{"formula": "4H-SiC", "case": "P63mc symmetry prior to optimization", "xc": "non-SCC DFTB (tight binding)", "relative energy E_rel (reference: R3m structure) [meV atom⁻¹]": 2.31}